At the detailed balance with unit sticking on optB88-vdW//rev-vdW-DF2 level, the SiF(CH<sub>3</sub>)<sub>3</sub> adsorbate on W(110) (remark: the same calculation in rev-vdW-DF2 missed its lab check on binding energies) shows a log10 of the desorption rate constant in s⁻¹ (200 °C) of 9.7, a log10 of the desorption rate constant in s⁻¹ (300 °C) of 10.7 and a log10 of the desorption rate constant in s⁻¹ (400 °C) of 11.4.

According to detailed balance with unit sticking on rev-vdW-DF2, Mo(N(CH3)2)4 adsorbed on Si-terminated tetragonal MoSi2(112) (remark: this method missed its lab check on binding energies; some starts fell apart, so it may be short-lived) has a log10 of the desorption rate constant in s⁻¹ (200 °C) of 2.6, a log10 of the desorption rate constant in s⁻¹ (300 °C) of 5.5 and a log10 of the desorption rate constant in s⁻¹ (400 °C) of 7.5.

At the detailed balance with unit sticking on optB88-vdW//rev-vdW-DF2 level, the CH<sub>2</sub>CO adsorbate on Ir(111) (remark: the same calculation in rev-vdW-DF2 missed its lab check on binding energies) shows a log10 of the desorption rate constant in s⁻¹ (200 °C) of 0.4, a log10 of the desorption rate constant in s⁻¹ (300 °C) of 3.5 and a log10 of the desorption rate constant in s⁻¹ (400 °C) of 5.6.

According to detailed balance with unit sticking on rev-vdW-DF2, the CH<sub>3</sub>CH(CH<sub>3</sub>)OH adsorbate on Ru(0001) (remark: this method missed its lab check on binding energies) has a log10 of the desorption rate constant in s⁻¹ (200 °C) of 7.3, a log10 of the desorption rate constant in s⁻¹ (300 °C) of 8.9 and a log10 of the desorption rate constant in s⁻¹ (400 °C) of 9.9.